Crystal  Case  Method  Remark  Relaxation energy (charge 0, from the geometry of charge -1) [eV]  Huang Rhys factor (charge 0, from the geometry of charge -1)  Effective phonon energy (charge 0, along the 0/-1 configuration coordinate) [meV]  Relaxation energy (charge -1, from the geometry of charge 0) [eV]  Huang Rhys factor (charge -1, from the geometry of charge 0)  Effective phonon energy (charge -1, along the 0/-1 configuration coordinate) [meV]
Si  carbon-vacancy complex, net magnetization 0 μB (q = 0), 1 μB (q = -1)  r2SCAN meta-GGA  the spin is unsure; may be a broken-symmetry spin state; such values missed their lab check  0.08  2.4  32  0.08  2.4  33